Calculated properties

ZrGeO₄ (space group Cmmm, orthorhombic) (under biaxial strain of +1.5% in the (001) plane) was studied in HSE, where its calculated E_gap equals 3.1 eV.

NaCl-type CuO was studied in r²SCAN+rVV10, where its calculated E_gap equals 0.0 eV.